First-principles data

Crystal  Space group  System  Theory  Remark  Result
gas-phase dissociative electron attachment e⁻ + FeCpMe(CO)2 → FeMe(CO)2 + Cp⁻  -  -  PBE0-D3(BJ)//ωB97X-D3(BJ)  not checked against measurements; the double hybrid and the other functionals disagree; a ground state's spin is unsure  thermodynamic threshold energy at 0 K 1.60 eV
α-cristobalite SiO2(101) with a single-silanol density of 4.9 nm⁻²  -  reaction O-Si(NCO)3* + NH3 → O-Si(NCO)2(NH2)* + HNCO (co-reactant's ligand exchange; following O-H* + Si(NCO)4 → O-Si(NCO)3* + HNCO; the grafted Si is bonded to one O of the surface), 1.63 nm² supercell  r²SCAN+rVV10  other bonds change too; the reference surface relaxed to a lower form  ZPE contribution to Ea (from the adsorbed state) -0.07 eV; ZPE correction to the TS energy (relative to separated reactants) 0.10 eV; change in zero-point energy from isolated reactants to isolated products -0.01 eV
indium zinc oxide (amorphous, 5 In per 1 Zn)  -  O atom (bonded to 3 In and 1 Zn; 2.98 Å from the defect) at interstitial H (charge -1; as a hydroxyl; nearest metals Zn at 2.4 Å, In at 2.6 Å, In at 2.9 Å, In at 3.0 Å and In at 3.0 Å)  r²SCAN  such values missed their lab check; a learned potential made the glass; the structure isn't a minimum in HSE06; it may ionize in a larger cell; metals trap two of the electrons, and in HSE06 such forms are almost never as stable as charge +1; includes a lasting rearrangement of the glass  ¹⁷O quadrupolar coupling constant C_Q 2.50 MHz; η (EFG) 0.43
diamond cubic Si  No. 227  substitutional Mo impurity, charge-neutral, N↑ − N↓ = 2  r²SCAN + T-matrix  not checked against measurements; leaves out scattering by the defect's spin or reorientation  minimum resonant phonon-scattering frequency, sharp or broad, from the phase shifts δ(ω) 2.6 THz
gallium zinc oxide (amorphous, 1 Ga per 5 Zn)  -  O atom (bonded to 4 Zn at 1.94 to 2.07 Å), defect-free quenched configuration #4  HSE06 on r²SCAN geometries  such values missed their lab check; a learned potential made the glass  ¹⁷O quadrupolar coupling constant C_Q -1.67 MHz
ZrSSe on GaSe with the S plane at the interface (S-Zr-Se upward), AbbA AcB stacking  -  stacking listed bottom to top, anions in uppercase, layers strained to a common in-plane lattice constant  r²SCAN+rVV10  not checked against measurements  E − E(AbbA BaC) 61.04 meV per unit cell; vdW gap d_vdW (atomic plane to atomic plane) 3.744 angstrom; electrostatic potential difference (vacuum above minus vacuum below) -184.4 mV
the aqueous cleavage of the Y-O bond of Y(OH)F(H2O)-OY(OH)2(H2O) (a cluster model of Y2O3) by H2O2 (keeping its O-O bond)  -  3 further explicit waters, etchant at 1 mol/L, a path on which the metal first binds the new group  ωB97M-V/C-PCM//B3LYP-D4  this method missed its lab check; the metal has fewer neighbors than in many solids, so may react far more easily than its film; the metal may hold too few waters; ωB97M-V's barriers on metals are below measured ones; forms with a further bridge, which can be much lower, were left out  ΔG‡ at 25 °C (maximum rise in G from the reactants or any prior minimum) 57.5 kJ mol⁻¹; log10 k (Eyring, per bond, k in s⁻¹, 25 °C, 1 M etchant) 2.7
C  No. 227  substitutional Cl impurity, defect charge -1, spin magnetic moment 2 μB  HSE06 (partly with r²SCAN force constants) + T-matrix  not checked against measurements; leaves out scattering by the defect's spin or reorientation; from a small supercell, whose images affect the defect strongly  minimum resonant phonon-scattering frequency, sharp or broad, from the phase shifts δ(ω) 9.2 THz
indium gallium oxide (amorphous, 1 In per 2 Ga)  -  O atom (bonded to 3 In and 1 Ga; 3.00 Å from the defect) at interstitial H (charge -1; as H on metal; nearest metals In at 1.8 Å, In at 1.9 Å, Ga at 2.6 Å, Ga at 3.0 Å and Ga at 3.1 Å)  HSE06 on r²SCAN geometries  such values missed their lab check; a learned potential made the glass; usually not the lowest form at this charge; includes a lasting rearrangement of the glass  ¹⁷O quadrupolar coupling constant C_Q 3.25 MHz
bare GaAs(110)  -  etch step (*As)2(*AsCl)GaCl → the surface without it + GaCl(g) (GaCl leaving; once the site has reacted with 1 Cl2), 1.35 nm² cell  rev-vdW-DF2//r²SCAN+rVV10  not checked against measurements; a spin crossing wasn't calculated; a structure isn't fully relaxed; it's only for a move to another site; the saddle may be that of another motion  activation barrier 2.11 eV; energy barrier for the back reaction from the adsorbed product complex 0.98 eV
ordered Hf0.5Zr0.5O2  No. 7  H in an interstitial position next to a Ta dopant on a Hf site, chemically ordered alloy, most stable configuration at every charge state  HSE06  not checked against measurements  formation energy relative to the unstrained crystal at -1.5% hydrostatic volume strain, defect charge 0 -27 meV; formation energy relative to the unstrained crystal at +1.5% hydrostatic volume strain, defect charge 0 27 meV; ΔE_form (-2% biaxial strain, (001) plane, q = 0) -75 meV; ΔE_form (+2% biaxial strain, (001) plane, q = 0) 31 meV; ΔEf (q = 0) at -1% strain under uniaxial stress along [100] -28 meV; ΔEf (q = 0) at +1% strain under uniaxial stress along [100] 24 meV
Sn-for-Si substitution near the SiO2/Si3N4 interface  -  at a depth of 1.2 Å in amorphous SiO2 from interface 2, with 1 N and 3 O nearest neighbors  TASK  one site in one model; the same calculation in HSE06 missed its lab check  effective Hubbard correlation energy U of the defect at charge -1 0.50 eV